[r²SCAN] CuLuRaSe3 (space group P21/m): density = 7.10 g/cm³, energy above competing phases = 31 meV/atom, cohesive energy = 4.61 eV/atom
[r²SCAN+rVV10] BaSiF6 (space group R-3): density = 4.60 g/cm³, cohesive energy = 5.44 eV/atom [lab value: BaSiF6 (rhombohedral, R-3m): density = 4.29 g/cm³]